Compound	Symmetry	Case	Theory	Remark	Maximum zone-center phonon frequency (no LO-TO splitting) [cm^-1]
cubic FeCrTa2	Fm-3m	+2% biaxial strain in the (001) plane	DFT (PBEsol)	without LO-TO splitting	293
monoclinic ordered Rb0.75Li0.25I2	Cm	-	PET-OMAD-S (machine-learned potential)	without LO-TO splitting	255
tetragonal SnAg2Mg	P4/mmm	-	PET-OMAD-S (machine-learned potential)	without LO-TO splitting	226
trigonal RuNbC	P3m1	-	PET-MAD-S 1.6 (machine-learned potential)	without LO-TO splitting	615